Calculated properties

- fluorinated α-Al2O3(0001) with 10.2×10¹⁴ F/cm², ligand transfer F* + Al(CH3)3 → CH3* + AlF(CH3)2, which hands CH3 to a top Al atom (originally bonded to 2 O and 2 F), lateral cell area of 1.37 nm²: ωB97M-V//r2SCAN+rVV10 (remark: r2SCAN+rVV10 missed its lab check on barriers; a higher saddle may lie on the way; a more strongly bound state lies off this path; the saddle may be that of another motion; the starting site has a lower form) overall barrier (largest rise from any state to a later one, desorption included) 1.16 eV
- hydroxylated ZnO(10-10) (wurtzite) with 3.0 terminal OH, 3.0 bridging OH and 3.0 H2O per square nanometre, reaction O-H* + SiCl4 → O-SiCl3* + HCl (first ligand exchange), 1.34 nm² slab cell: rev-vdW-DF2//r2SCAN+rVV10 (remark: r2SCAN+rVV10 missed its lab check on barriers; a barrierless path may exist; a higher saddle may lie on the way; a lower path may exist; a surface atom is also pulled from its site; the path ends above the lowest product, and the step's own rise may be far lower; the saddle covers only part of the step) overall barrier (largest rise from any state to a later one, desorption included) 1.83 eV